Task: estimate the r2SCAN+rVV10 result for the reaction Si-O + CH3OH → Si-OCH3 + H-O of one molecule with one Si-O bond in amorphous SiOCN with 11% H (modelled as Si40O40N18C10H14) (at one 1.63 Å bond picked for a low transition state, with the attacked Si bonded to 4 O, and the leaving O to 2 Si at an angle of 156° to the bond, in the product) (remark: the glass is a bond-switching model).
Answer: net Bader charge of the silicon atom under attack 3.24 e, Bader charge q(O) of the leaving atom -1.50 e, net atomic charge of the molecule's O from Bader analysis -1.39 e and QTAIM charge of the transferred H atom 0.68 e

Q: What does HSE06 ΔSCF on r2SCAN+rVV10 geometries give for a Si atom (in a molecule with no bond to the surface; bonded to 4 I) of intact adsorbed SiI4 on amorphous SiO2 bearing 4.1 OH groups per square nanometer (coverage 0.69 per nm²) (remark: its lab check passed, but had no case like this; one small patch, and a learned potential made the glass; the surface is metastable, as it has a lower form)?
A: The Si 2p3/2 binding energy (referenced to the vacuum level of the adsorbate-free surface, calibrated to one measured line) is 108.20 eV and the ΔEB(Si 2p3/2) relative to the substrate line is -0.71 eV.

Task: estimate the r2SCAN meta-GGA result for Sb on N's site in TiTaN2 (space group I41/amd) (an ordered alloy) (remark: not checked against measurements).
Answer: heat of solution of antimony (references: bulk Sb, N2) 10.04 eV

Q: What does harmonic transition-state theory on r2SCAN+rVV10//rev-vdW-DF2 give for CH3CH2OH* → CH3CHOH* + H* on Ru(0001) already carrying 11.8 × 10¹⁴ F adatoms/cm² (1.02 nm² cell) (remark: the same calculation in rev-vdW-DF2 missed its lab check on clean surfaces' barriers; any barrier to entering the layer is left out)?
A: The log10(sr) at 300 °C, with sr the reactive sticking coefficient without blocking by the layer is -4.2.

Q: What does r2SCAN meta-GGA give for aluminum-site chromium in ordered In0.25Al0.75As (space group P-43m) (an ordered alloy)?
A: The net atomic charge of Cr from Bader analysis, defect charge state +1 is 1.05 e, the net atomic charge of Cr from Bader analysis, defect charge state 0 is 1.03 e, the net atomic charge of Cr from Bader analysis, defect charge state -1 is 0.95 e and the net atomic charge of Cr from Bader analysis, defect charge state -2 is 0.75 e.

Task: estimate the r2SCAN+rVV10 result for the etch step *Ga + *NH + HF(g) + NH3(g) → *Ga-F + *NH-H + NH3(g) (HF splitting its H-F bond over Ga and NH, with NH3 as the proton's relay) on GaN(10-10) facet whose top Ga atoms each carry one NH2 and whose top N atoms each carry one H (0.99 nm² cell) (remark: not checked against measurements; a barrierless path may exist; a higher saddle may lie on the way; other bonds change too; the saddle covers only a later part of the step).
Answer: barrier height referenced to an intermediate 0.51 eV, ΔETS vs. isolated reactants -0.74 eV and maximum energy increase from any state to any later state along the reaction path, counting desorption 1.26 eV

Q: What does r2SCAN+rVV10//rev-vdW-DF2 give for Co(CH2CHCH2)(CO)3* → Co(CH2CHCH2)(CO)2* + CO* on I-precovered, Si-terminated CoSi2(111) (6.1 I/nm²) (1.49 nm² cell) (remark: the same calculation in rev-vdW-DF2 missed its lab check on clean surfaces' barriers; the barrier may be far too high, as the path may not begin at the reactant's lowest pose; the layer rearranges into a higher form than its reference, and a lower one may exist; the search may have missed a lower arrangement of the layer; no saddle was found on the path)?
A: The peak energy of the proposed reaction pathway with respect to the adsorbed reactant is 0.30 eV and the barrier along the proposed path, relative to the gas-phase reactant is -0.21 eV.

Q: What does RPBE on r2SCAN geometries give for one impact of a neutral 25 eV Ar atom on Si(100)-(2×1), with one H on each dimer atom, after adding 5.1 HCl per nm² (incident along the normal, aimed at a point 0.1 Å from the highest Si atom, on a line that passes 1.65 Å from Cl 1.1 Å above the top and 0.10 Å from Si at the top, slab at 0 K, at the moment of the greatest force on the projectile) (remark: not checked against measurements; one trajectory, not a mean)?
A: The relative potential energy (reference: substrate at rest, projectile far from the surface) is 13.70 eV.

Task: estimate the LAK on r2SCAN geometries result for a Zn atom (neighbours O at 1.96, 2.02 and 2.03 Å; H at 1.61 Å; nearest metal Zn at 2.65 Å; 1.61 Å from the defect) at an O vacancy with one H 2.1 Å away (charge -1; as H on metal; the missing O was bonded to 2 In, 1 Ga and 1 Zn; the metals nearest to the vacant site are In at 1.3 Å, In at 2.1 Å, Ga at 2.3 Å, Zn at 2.7 Å and Ga at 3.4 Å) in amorphous InGaZnO4 (cooled at 3 K/ps) (remark: such values missed their lab check; a learned potential made the glass; metals trap two of the electrons, and in HSE06 such forms are almost never as stable as charge +1).
Answer: QCC C_Q for Zn-67 -14.7 MHz and asymmetry ηQ of the quadrupole coupling tensor 0.24

Task: estimate the rev-vdW-DF2//r2SCAN+rVV10 result for the reaction H* + H* → H2(g) (recombinative desorption) at two top atoms that face each other across a trough (In-H and As-H) on otherwise adsorbate-free InAs(110) surface (1.57 nm² cell) (remark: r2SCAN+rVV10 missed its lab check on barriers).
Answer: forward activation energy 0.50 eV and backward barrier from the adsorbed products 1.06 eV

Q: What does G0W0@ωB97X-D3(BJ)//ωB97X-D3(BJ) give for gaseous InMe(dmp) (name: (3-dimethylaminopropyl)(methyl)indium) (remark: not checked against measurements)?
A: The vertical ionization energy from occupied level 13 (counted from the HOMO, degenerate levels as one) is 15.1 eV, the vertical ionization energy from occupied level 14 (counted from the HOMO, degenerate levels as one) is 16.0 eV, the vertical ionization energy from occupied level 15 (counted from the HOMO, degenerate levels as one) is 16.8 eV, the vertical ionization energy from occupied level 16 (counted from the HOMO, degenerate levels as one) is 18.8 eV, the vertical ionization energy from occupied level 17 (counted from the HOMO, degenerate levels as one) is 20.4 eV and the vertical ionization energy from occupied level 18 (counted from the HOMO, degenerate levels as one) is 20.8 eV.

Q: What does r2SCAN meta-GGA give for N on Si's site at the Si core of the 90° Shockley partial in SiC (space group F-43m) (Burgers vector 1/6⟨112⟩, line along ⟨110⟩, glide plane (111), core structure: glide set, with the double-period reconstruction, one defect per 12.3 Å of line)?
A: The distance between nitrogen and its closest atom in the bulk, charge +1 is 1.68 angstrom and the q_Löwdin(N), bulk, defect charge +1 is 0.04 e.

Q: What does ωB97M-V/SMD//B3LYP-D4 with no outer waters give for the monocation [Sn(C6H5O2)(H2O)2]⁺ in water solution (distorted seesaw, singlet, ligand bound by 1 phenolic O and 1 phenolic OH, protonated at coordinated phenolic O; ligand, in any protonation state: catecholate)?
A: The WBO for the Sn–phenolic O bond of the ligand is 0.57, the Wiberg bond order from Sn to the ligand's phenolic OH is 0.21, the lowest Sn–OH2 Wiberg bond index is 0.28 and the largest Wiberg index between tin and any aqua ligand is 0.30.

Q: What does r2SCAN+rVV10 give for a short-circuit capacitor model of (001) Hf0.5Zr0.5O2 in the monoclinic P21/c structure, contacted on both sides by TaN(111) with Ta termination (8 cation planes thick, ordered alloy, clamped to the polar phase's lattice, twofold axis a along the polar phase's long axis, rock-salt TaN strained to fit the film, abrupt single-domain model, at the narrower of its two interfaces) (remark: not checked against measurements; the film reconstructed here)?
A: The areal density of contacts between oxygen in the film and tantalum in the electrode is 18.9 per nm², the minimum distance between O in the film and Ta in the electrode is 2.06 angstrom, the average O–Ta contact length (O in the film, Ta in the electrode) is 2.21 angstrom, the areal density of contacts between hafnium in the film and tantalum in the electrode is 15.1 per nm², the minimum distance between Hf in the film and Ta in the electrode is 2.80 angstrom and the average Hf–Ta contact length (Hf in the film, Ta in the electrode) is 3.28 angstrom.

Q: What does r2SCAN with semicore states give for an O atom (bonded to 4 In at 2.11 to 2.35 Å) in amorphous multicomponent oxide with In, Ga and Zn cations in a mole ratio of 10:1:1 (defect-free, quenched sample 7) (remark: such values missed their lab check; a learned potential made the glass; the sign means little, as η is near 1)?
A: The ¹⁷O C_Q is -2.40 MHz.

Task: estimate the r2SCAN+rVV10 on rescaled rev-vdW-DF2 geometries result for subsurface interstitial O under the ferromagnetic Ni(111) surface (the most weakly bound atom of an adsorbed layer of 4.2 O atoms/nm² (2 per cell), with the others left on the surface, most stable site 2.15 to 4.3 Å deep) (remark: the same calculation in rev-vdW-DF2 missed its lab check on pure metals).
Answer: energy relative to the adsorbed state O* 2.88 eV